## gas-phase reaction PH2(SiMe3) → PH + SiHMe3
r²SCAN-D4//PBE0-D3(BJ) results
remark: not checked against measurements
molar enthalpy of reaction, Δ_rH_m, at 298 K: 240.9 kJ mol⁻¹

## SiO₂(101) (α-cristobalite, 4.9 single silanols/nm²), band of the symmetric Si-O stretch of O bonded to C and Si (mixed with the skeletal bend at Si bonded to C and three O; one mode per cell) at the reacting site after the step O-H* + Si(nPr)(OMe)3 → O-Si(nPr)(OMe)2* + MeOH, 1.6 nm² cell
r²SCAN+rVV10 results
remark: the product may have lower forms
average length of the bonds undergoing the stretching vibration: 1.644 Å
Cartesian force constant of the bonded pair projected onto the bond axis: 23.3 eV/Å²
band composition (share of the assigned motion): 36 %